ZrTeS4 (P2/m)
functional: r2SCAN+rVV10
electron effective mass: 0.56 m_0

RbTmO2 (R-3m)
functional: r2SCAN
electron effective mass: 0.57 m_0

Na4BaPd3F12 (Im-3)
functional: r2SCAN
electron effective mass: 37.00 m_0

Cs3MnBr5 (I4/mcm)
functional: r2SCAN+U+rVV10
electron effective mass: 3.20 m_0

Ba2B2O5 (P-1)
functional: r2SCAN
electron effective mass: 0.57 m_0

Fr2Cu3SnF12 (R-3m)
functional: r2SCAN
electron effective mass: 3.70 m_0

PbSn2I6 (R-3m)
functional: r2SCAN+rVV10
electron effective mass: 0.41 m_0

CaY2PdO6 (P2_1/c)
functional: r2SCAN
electron effective mass: 3.20 m_0

MgSc2VO6 (P1)
functional: r2SCAN+U
electron effective mass: 12.00 m_0

CsRbYb2P2 (P4mm)
functional: r2SCAN+rVV10
electron effective mass: 0.51 m_0

MnZrS3 (P21/m)
functional: r2SCAN
electron effective mass: 0.87 m_0

Ba6Rh5O15 (R32)
functional: r2SCAN
electron effective mass: 22.00 m_0

Rb2MoS4 (Pnma)
functional: r2SCAN+rVV10
electron effective mass: 1.20 m_0

C17H17N3OS (P-1)
functional: r2SCAN+rVV10
electron effective mass: 6.40 m_0

Cu2CoGeSe4 (I-4)
functional: r2SCAN
electron effective mass: 0.52 m_0

Tl3NiMn2F9 (P-3m1)
functional: r2SCAN+U
electron effective mass: 0.71 m_0